Computed values

formula & space group & theory & atomic volume [Å³ per atom] \\
\hline
tetragonal Ta-V-W-Cr compound Ta2V2WCr & P4mm, No. 99 & r²SCAN & 15 \\
Pb2SnSe3 & Immm & r²SCAN & 29 \\